formula & space group & method & theoretical lowest direct bandgap [eV] \\
\hline
beryllium diphosphide & P21/c, monoclinic & DFT-HSE06 & 1.767 \\